Simulation summary

Q: What does r2SCAN+D4 give for In4S3 in Pnnm?
A: The CBM effective mass is 0.18 m₀.

Q: What does PBE+D3 give for SnMg3Si2N6 in P31m?
A: The CBM effective mass is 0.21 m₀.

Q: What does GGA-PBEsol give for Cd2Zn2Mg2SSe5 in P3m1?
A: The CBM effective mass is 0.12 m₀.

Q: What does GGA-PBEsol give for ordered In0.2Ga0.8P in R3m?
A: The CBM effective mass is 0.13 m₀.

Task: estimate the r2SCAN+D4 result for a two-dimensional (2D) nanosheet of diantimony trisulfide (Sb2S3) in R-3m (2 layers).
Answer: CBM effective mass 0.16 m₀

Task: estimate the GGA-PBEsol result for calcite calcium carbonate.
Answer: CBM effective mass 1.79 m₀

Q: What does DFT-LDA give for a two-dimensional (2D) nanosheet of 2H-plumbous iodide (3 layers)?
A: The CBM effective mass is 0.23 m₀.

Q: What does rSCAN give for SrCaTiSnO6 in Pmmm (remark: doubtful)?
A: The CBM effective mass is 1.87 m₀.

Task: estimate the GLLB-SC result for a two-dimensional (2D) nanosheet of α-germanium(II) selenide in Pnma (2 layers).
Answer: CBM effective mass 0.18 m₀

Q: What does PBEsol+D3(BJ) give for AlInB6N8 in Cm?
A: The CBM effective mass is 0.58 m₀.

Task: estimate the PBE+D3(BJ) result for a two-dimensional (2D) nanosheet of ordered W0.75Mo0.25S2 in Cm (2 layers) (remark: doubtful).
Answer: CBM effective mass 1.06 m₀

Task: estimate the GGA-PBEsol result for CdMg3H2F6 in C2/m.
Answer: CBM effective mass 1.53 m₀

Q: What does GGA-PBEsol give for In2Li2RbCs3Cl12 in R3m?
A: The CBM effective mass is 0.72 m₀.

Q: What does GGA-PBE give for Mo2S2SeTe in Pm (remark: doubtful)?
A: The CBM effective mass is 0.85 m₀.

Task: estimate the rSCAN result for defect chalcopyrite zinc gallium telluride in I-4 (remark: doubtful).
Answer: CBM effective mass 0.36 m₀

Q: What does GGA-PBEsol give for Al2Sc3YN6 in Pmm2 (remark: doubtful)?
A: The CBM effective mass is 0.28 m₀.

Task: estimate the GGA-PBEsol result for Si2AsP3O14 in P1.
Answer: CBM effective mass 0.73 m₀

Q: What does r2SCAN+D3(BJ) give for a two-dimensional (2D) nanosheet of rhombohedral bismuth(III) iodide in R-3 (2 layers) (remark: doubtful: the result may have an error that comes from the set-up or the analysis)?
A: The CBM effective mass is 0.45 m₀.

Task: estimate the WC result for Zn2MgCdSe4 in P-42m.
Answer: CBM effective mass 0.11 m₀

Q: What does DFT-LDA give for InAlO3 in C2/m?
A: The CBM effective mass is 0.30 m₀.

Q: What does r2SCAN+rVV10 give for WMoNa4O8 in F-43m (remark: doubtful)?
A: The CBM effective mass is 7.58 m₀.

Q: What does GLLB-SC give for Cd6SeSTe4 in P3?
A: The CBM effective mass is 0.10 m₀.

Q: What does GGA-PBE give for Si2COS in Cc (remark: doubtful)?
A: The CBM effective mass is 0.62 m₀.

Q: What does GGA-PBEsol give for YScInN3 in Imm2?
A: The CBM effective mass is 0.38 m₀.

Q: What does DFT-LDA give for GeSb2Se4 in R3m (remark: doubtful: the gap is so narrow that the bands may be inverted)?
A: The CBM effective mass is 0.12 m₀.

Task: estimate the GGA-PBEsol result for Pt3PdSe4S4 in P-1.
Answer: CBM effective mass 0.50 m₀

Q: What does GGA-PBE give for NbSbO5 in Cmc2_1?
A: The CBM effective mass is 1.59 m₀.

Task: estimate the GGA-PBE result for NbTaNa2O6 in R3.
Answer: CBM effective mass 0.73 m₀

Task: estimate the revPBE result for NbTaLiNaO6 in R3.
Answer: CBM effective mass 1.28 m₀

Q: What does GGA-PBEsol give for Mg6TeSeO12 in R-3?
A: The CBM effective mass is 0.49 m₀.

Task: estimate the PBE+D3(BJ) result for a two-dimensional (2D) nanosheet of Sn2Ge2Se3S5.
Answer: CBM effective mass 0.37 m₀

Task: estimate the r2SCAN meta-GGA result for Cs2Pb2BrCl5 in I4/mmm.
Answer: CBM effective mass 0.26 m₀